We ran HSE06 at r²SCAN's lattice on a complex of In on the Ga site and Si on the Ga site in beta-Ga2O3 in C2/m, #12 (charge +1, at a 6-fold site of Ga and a 4-fold site of Ga, C1 symmetry, local vibrational mode: the highest of 4, mainly a stretch of O-Si) (remark: its lab check passed, but had no case like this) and found that its harm. freq. is 914 cm⁻¹.
We ran PBEsol + a Boltzmann size-effect model on TaIr in Pmma, #51 (averaged over orientations, single crystal with fully diffuse surfaces) (remark: not checked against measurements; its bulk resistivity comes from a calculation that missed its lab check; the lattice has imaginary phonons at 295 K in one or more functionals) and found that its ρ_film (5 nm, 295 K) is 42.0 micro-ohm cm, its ρ_film (10 nm, 295 K) is 36.8 micro-ohm cm, its ρ_film (20 nm, 295 K) is 34.3 micro-ohm cm and its ρ_film (50 nm, 295 K) is 32.9 micro-ohm cm.
When the first transition state in the aqueous cleavage of the Si-O bond of SiF3-OSn(OH)3 (a cluster model of a silicate of Sn) by HF2⁻ (3 further explicit waters, etchant at 1 mol/L, associative path; at this point: Si-F forms and 2 H transfers) is calculated with ωB97M-V/SMD//B3LYP-D4, the Si-O Wiberg bond order (bond to the leaving group) is 0.89, the IAO charge on the central Si atom is 2.05 e, the IAO charge q(O) of the leaving atom is -1.05 e and the Wiberg bond index of the forming Si–F bond is 0.16.
We ran LAK on r²SCAN geometries on P-4m2 InAlP2 doped with 1.4×10²¹ cm⁻³ Cd (12.5% of the In sites) (ordered alloy, periodic array of neutral dopants, at the undoped r2SCAN lattice, no spin-orbit coupling) (remark: not checked against measurements) and found that its energy shift of the top of the valence band on doping, with the cores of the host atoms lined up is 0.166 eV, its spectral weight P_Km(k) of the valence band edge state is 90 %, its Cd-projected weight of the valence-band edge is 5.9 %, its conduction-band shift ΔE_c relative to the undoped crystal, aligned at the host cores is 0.114 eV, its spectral weight retained by the conduction band edge is 99 % and its cadmium character of the conduction band edge is 3.0 %.
When H on the P site in zinc-blende InP (neutral, H relaxed off the site, like an interstitial beside a vacancy) is calculated with HSE06 (partly with r²SCAN force constants) + T-matrix (remark: not checked against measurements), the lowest phonon resonance frequency (sharp or broad resonance) in the scattering phase shifts is 1.5 THz.
When C2H4 on Rh(100) (1.16 nm² cell) is calculated with rev-vdW-DF2 (remark: at best metastable in rev-vdW-DF2; a forced packing, past saturation), the adsorption energy per adsorbate averaged over the adlayer, 7.7 per square nanometre, negative if bound is -0.44 eV.
When aqueous cleavage of the Hf-O bond in Hf(OH)3-OAl(OH)2(H2O) (cluster model of doped or mixed HfO2) by HF2⁻ (3 further explicit waters, etchant at 1 mol/L, a path on which the metal first binds the new group) is calculated with PBE0-D3(BJ)/SMD//B3LYP-D4 (remark: this method missed its lab check; the metal has fewer neighbors than in many solids, so may react far more easily than its film; the metal may hold too few waters; ωB97M-V's barriers on metals are below measured ones; forms with a further bridge, which can be much lower, were left out), the activation free energy at 25 °C (largest rise from the reactants or any earlier minimum) is 43.3 kJ mol⁻¹ and the base-10 logarithm of the per-bond Eyring rate in s⁻¹ at 25 °C and an etchant concentration of 1 mol L⁻¹ is 5.2.
When crystalline InGaZnO4 (R3m) at a substitutional Sb doping level of 1.4×10²¹/cm³ (Ga-site fraction 11.1%) (crystal with Ga and Zn in separate layers, periodic array of neutral dopants, at the undoped r2SCAN lattice, site symmetry m, no spin-orbit coupling) is calculated with DFT (r2SCAN) (remark: not checked against measurements; another form is close in energy, and other methods may prefer it; one dopant per cell can't show mixed charge states), the no. of free carriers per dopant (host conduction or valence band) is 0.00.
We ran harmonic transition-state theory on rev-vdW-DF2 on the reaction Ni(CO)4* → Ni(CO)3* + CO* on Al/Ni-terminated NiAl(110) precovered with 10.7 H per nm² (0.94 nm² cell) (remark: this method missed its lab check on clean surfaces' barriers; the layer rearranges into a higher form than its reference, and a lower one may exist; the saddle has no imaginary mode on a rigid slab; may be too fast, as any rise to the separated fragments isn't counted) and found that its log10 k_fwd (s⁻¹) at 200 °C is 6.4, its log10 k_fwd (s⁻¹) at 300 °C is 7.4 and its log10 k_fwd (s⁻¹) at 400 °C is 8.1.
We ran PBEsol on HSE06 geometries on a complex of B on the Mg site and B on the Mg site in rock-salt MgO (charge -1, spin 1/2, about C2v symmetry, nucleus: O with 1 B at 1.44 Å and 4 Mg at 1.97 to 2.23 Å, 1.44 Å from the atom with the most spin, mean of 2 alike) and found that its a_iso(¹⁷O) is 0.36 MHz, its anisotropic ¹⁷O hyperfine coupling constant b (A∥ = a + 2b) is -7.10 MHz, its ¹⁷O quadrupolar coupling constant C_Q is -4.15 MHz and its atomic spin population (Voronoi partitioning) is 0.040 electrons.
We ran r²SCAN+rVV10 on an N atom (bonded to H, C and Si, and to Mo of the surface; one of 2 alike) of intact adsorbed SiH2(NHtBu)2 on clean Mo(110) surface (coverage 0.65 per nm²) (remark: at best metastable, as a reacted form is lower) and found that its N-H bond distance is 1.02 angstrom, its N-C bond distance is 1.50 angstrom, its N-Si bond distance is 1.80 angstrom, its r(N_ads–Mo_surf) is 2.51 angstrom and its height above the topmost non-hydrogen atom of the adsorbate-free surface is 2.6 angstrom.
We ran LC-ωPBE-D3(BJ)/SMD//B3LYP-D4 on the aqueous cleavage of the Si-O bond of Si(OH)3-OSi(OH)2F (a cluster model of SiO2) by HF2⁻ (3 further explicit waters, etchant at 1 mol/L, associative path) (remark: this method missed its lab check) and found that its activation free energy at 25 °C (largest rise from the reactants or any earlier minimum) is 52.6 kJ mol⁻¹ and its base-10 logarithm of the per-bond Eyring rate in s⁻¹ at 25 °C and an etchant concentration of 1 mol L⁻¹ is 3.6.
We ran HSE06 on r²SCAN geometries on a Ga atom (bonded to 4 O; to 5 O without the defect; 2.57 Å from the defect) at an O vacancy (charge 0; the missing O was bonded to 1 In and 2 Ga; nearest metals In at 1.7 Å, Ga at 1.8 Å, Ga at 2.6 Å, Ga at 3.1 Å and In at 3.8 Å) in amorphous In-Ga-Zn-O (In:Ga:Zn = 3:2:1) (remark: such values missed their lab check; a learned potential made the glass) and found that its C_Q(⁷¹Ga) is 29.7 MHz.
We ran transition-state theory on r²SCAN+rVV10 on a single P adatom on Cu(110) (remark: this method missed its lab check on barriers) and found that its rate constant k_hop(25 °C) per path, second easiest direction is 1.3e-16 s⁻¹, its rate constant k_hop(100 °C) per path, second easiest direction is 6.9e-11 s⁻¹, its rate constant k_hop(250 °C) per path, second easiest direction is 0.00023 s⁻¹ and its rate constant k_hop(400 °C) per path, second easiest direction is 0.96 s⁻¹.
We ran r²SCAN ΔSCF on r²SCAN+rVV10 geometries on an N atom (bonded to C and Ta, and to Ru of the surface) of intact adsorbed Ta(NtBu)(NEt2)3 on clean Ru(0001) surface (coverage 0.63 per nm²) (remark: not checked against measurements) and found that its core-level N 1s binding-energy shift (relative to N bonded to C and Ta in gaseous Ta(NtBu)(NEt2)3, after adding the adsorbate-free surface's work function) is 0.17 eV, its initial-state part of the N 1s shift (relative to N bonded to C and Ta in gaseous Ta(NtBu)(NEt2)3, after adding the adsorbate-free surface's work function) is 2.47 eV and its final-state (screening) part of the N 1s shift (relative to N bonded to C and Ta in gaseous Ta(NtBu)(NEt2)3, after adding the adsorbate-free surface's work function) is -2.30 eV.
We ran RPBE on rescaled r²SCAN geometries on a freestanding NW (wire axis ∥ [110], D = 0.43 nm) of Mo3Si in Pm-3n, #223 (7 atoms per repeat, as Mo5Si2) (remark: this method missed its lab check on elements' work functions; counted from a Fermi level inside its gap) and found that its workfunction ϕ is 3.67 eV.
We ran binary-encounter-Bethe (BEB) theory on G0W0 levels//ωB97X-D3(BJ) on gaseous MgCp(iPr) (name: (cyclopentadienyl)(isopropyl)magnesium) (remark: not checked against measurements) and found that its total electron-impact ionization cross section Q_ion(70 eV) is 24.4 Å², its total electron-impact ionization cross section Q_ion(100 eV) is 23.3 Å², its total electron-impact ionization cross section Q_ion(200 eV) is 18.0 Å², its total electron-impact ionization cross section Q_ion(500 eV) is 10.3 Å² and its total electron-impact ionization cross section Q_ion(1000 eV) is 6.21 Å².
When the elementary reaction Ta(CH3O)5(NH2)* + H* → Ta(CH3O)4(NH2)* + CH3OH* on ε-TaN(10-11) with N termination is calculated with RPBE//rev-vdW-DF2, the energy barrier measured from the isolated adsorbed reactants is 1.54 eV.
We ran ωB97M-V/C-PCM//B3LYP-D4 on aqueous acid attack by H3O⁺ on cluster-modeled SiCN (SiF3-NHSi(CH3)3) with hydrolytic Si-N bond rupture (3 further explicit waters, etchant at 1 mol/L, associative path) (remark: this method missed its lab check; the change with temperature is unreliable; probably too high, as the hydronium must stay beside the bond; ωB97M-V's Si-N barriers are far below those from measured etch rates) and found that its base-10 logarithm of the per-bond Eyring rate in s⁻¹ at 80 °C and an etchant concentration of 1 mol L⁻¹ is 1.4 and its base-10 logarithm of the per-bond Eyring rate in s⁻¹ at 160 °C and an etchant concentration of 1 mol L⁻¹ is 1.6.
When SiGe (F-43m) with V on 6.25% of the Ge sites (1.5×10²¹ cm⁻³) (ordered alloy, periodic array of neutral dopants, at the undoped r2SCAN lattice, no spin-orbit coupling) is calculated with DFT (r2SCAN) (remark: not checked against measurements), the VBM position above E_F in the charged, jellium-compensated undoped cell with the same hole count is 0.448 eV.
We ran DFT-PBEsol on a single Au adatom on hydroxylated α-Al2O3(0001), with 15.3 bridging OH per nm² (remark: the same calculation in r2SCAN+rVV10 missed its lab check on metal adatoms) and found that its adsorption energy relative to the free atom (negative = bound) is -0.849 eV and its adsorption energy from the free atom, in one structure with a surface group's bond to H opened is -0.152 eV.
We ran PBEsol ΔSCF on r²SCAN+rVV10 geometries on a C atom (in C2H5Zn; bonded to 3 H and C) of the adsorbed product of the step ZnEt2 → ZnEt* + Et* on clean Pd(111) surface (coverage 0.95 per nm²) (remark: its lab check passed, but had no case like this; the product may have lower forms) and found that its C 1s binding energy (referenced to the Fermi level, calibrated to one measured line) is 283.87 eV.
We ran rev-vdW-DF2 on the transition state for diffusion of H into the Si/Ti-terminated C54-TiSi2(131) surface (axes a < b < c, 1.4 H atoms/nm², between its most stable site up to 2.15 Å deep and that 2.15 to 4.3 Å deep) and found that its ν_⊥(H) (lower of two modes perpendicular to the path, fixed host) is 590 cm⁻¹ and its frozen-host vibration frequency of the hydrogen atom for the harder of its two modes transverse to the path is 1137 cm⁻¹.
We ran DFT (r2SCAN) on Cu substituting for Al at the coincidence interface of NiAl(110) with Ru(0001) (one solute atom per 0.93 nm², matched at 8:15 surface cells, rotated by 30°, Ru strained by -0.2% and -2.2%) (remark: not checked against measurements; an idealized interface, with no sites tried inside the Ru; the conductor would break within itself first) and found that its fracture-surface segregation energy of a substitutional solute relative to bulk NiAl, solute on the NiAl side (negative if bound) is 0.10 eV.
We ran DFT (r2SCAN) on an added helium atom in amorphous Ti42Si8N50 (in one cell, at the highest saddle of the easiest endless path, with nearby atoms Ti 1.96, N 2.17, N 2.25 Å away) (remark: a learned potential made the glass; no mode is imaginary here, as the unstable one also moves the host) and found that its ν_min of the three He modes (host fixed) is 490 cm⁻¹, its median of the three helium vibration frequencies in the frozen-host approximation is 552 cm⁻¹ and its wavenumber of the highest of three localised helium modes in a rigid host is 621 cm⁻¹.
We ran r²SCAN+rVV10 on rev-vdW-DF2 geometries on an ordered monolayer of the thiol C8H18S (R-SH → RS* + ½ H2, R = octyl) on bare Re(0001) (remark: not checked against measurements; a small difference, which magnifies errors) and found that its ΔE_rxn per additional molecule for a coverage change from 3.81 to 4.36 nm⁻² (exothermic if negative) is -2.1 eV and its ΔE_rxn per additional molecule for a coverage change from 4.36 to 5.08 nm⁻² (exothermic if negative) is -1.6 eV.
We ran r²SCAN on HSE06 geometries on Ni on the Al site in w-AlN (charge -1, spin 1, about Cs symmetry, nucleus: N with 3 Al at 1.83 to 1.86 Å and 1 Ni at 2.01 Å, 2.01 Å from the atom with the most spin, mean of 2 alike) and found that its ¹⁴N nuclear quadrupole coupling constant is 0.70 MHz and its atomic spin population (Voronoi partitioning) is 0.079 electrons.
We ran harmonic transition-state theory on optB88-vdW//rev-vdW-DF2 on the reaction PtCl2(CO)2* → PtCl2(CO)* + CO* on Si-terminated PtSi(011) (axes b < a < c) precovered with 5.7 I per nm² (1.58 nm² cell) (remark: the same calculation in rev-vdW-DF2 missed its lab check on clean surfaces' barriers; the surface itself rearranges; the layer rearranges into a higher form than its reference, and a lower one may exist; getting through the layer probably has a higher barrier; only an estimate, as no saddle converged; may be too fast, as any rise to the separated fragments isn't counted) and found that its decadic logarithm of the reactive sticking coefficient at 300 °C in the absence of blocking by the layer is -9.8.
When the decomposition of SiH2I2* to SiH2I* + I* over Co/Si-terminated CoSi(100) in the presence of coadsorbed CO (3.4 nm⁻²) (1.17 nm² cell) is calculated with rev-vdW-DF2 (remark: not checked against measurements; an adsorbed state may be short-lived), the surface reaction energy ΔE, each adsorbate in its own cell is -0.77 eV.
We ran r²SCAN on HSE06 geometries on a Si-vacancy complex in C in Fd-3m, #227 (charge +1, spin 1/2, about C2h symmetry, nucleus: C with 3 C at 1.51 to 1.53 Å and 1 Si at 2.00 Å, 2.7 Å from the atom with the most spin, mean of 4 alike) (remark: in a test radical the isotropic part was over 25% off the all-electron value) and found that its isotropic ¹³C hyperfine coupling constant is 22.5 MHz and its b(¹³C) (where A∥ = a + 2b) is 7.46 MHz.
When an O vacancy occupied by two H in amorphous In-Ga-Zn oxide with In:Ga:Zn = 1:3:2 (mean over sites) is calculated with DD-PBE0 + transition-state theory with r²SCAN prefactors (remark: a learned potential made the glass; not checked against measurements; leaves out hops that are too fast for the theory, which lowers the mean), the log10 of the jump rate in Hz at 250 °C, lowest-barrier H hop between metal neighbours, charge state 0 is 6.2 and the log10 of the jump rate in Hz at 400 °C, lowest-barrier H hop between metal neighbours, charge state 0 is 7.8.
When a Ga atom (bonded to 4 O; 2.82 Å from the defect) at an O vacancy holding two H (charge 0; as two H on metals; the missing O was bonded to 3 Ga; nearest metals Ga at 1.8 Å, Ga at 2.1 Å, Ga at 2.2 Å, Zn at 3.4 Å and Ga at 3.5 Å) in non-crystalline Ga-Zn oxide of metal composition Ga:Zn = 2:1 is calculated with HSE06 on r²SCAN geometries (remark: such values missed their lab check; a learned potential made the glass; the sign means little, as η is near 1), the C_Q(⁷¹Ga) is 5.5 MHz.